DFT results

At the optB88-vdW//r2SCAN+rVV10 level, the reaction Mo(NMe2)4 → C8H23MoN4* + H* (by C-H scission; Mo(NMe2)4 = tetrakis(dimethylamido)molybdenum) at a full inhibitor layer of butanethiol (bound by BuSH → C4H9S* + ½ H2; 6.1 per nm²), less one molecule per cell, on clean (110) surface of tungsten (1.48 nm² cell) (remark: not checked against measurements; from a constrained structure, not a true saddle; the reference layer relaxed to a lower form) shows an apparent activation energy relative to the separated reactants of 3.66 eV, an activation barrier from the adsorbed state of 4.45 eV and an inhibitor-induced shift in transition-state energy (inhibited minus uninhibited surface, each at its best site) of 7.30 eV.

At the ωB97M-V//r2SCAN+rVV10 level, the reaction O-H* + HfCl4 → O-HfCl3* + HCl at a full inhibitor layer of (dimethylamino)trimethylsilane (bound by SiMe3(NMe2) + H* → SiC3H9* + C2H7N; 3.1 per nm²), less one molecule per cell, on hydroxylated monoclinic HfO2(-111), with 2.3 terminal OH and 2.3 bridging OH per nm² (1.31 nm² cell) (remark: not checked against measurements; from a constrained structure, not a true saddle; the reference layer relaxed to a lower form) shows an apparent activation energy relative to the separated reactants of -1.20 eV, an activation barrier from the adsorbed state of 1.55 eV and an inhibitor-induced shift in transition-state energy (inhibited minus uninhibited surface, each at its best site) of 1.40 eV.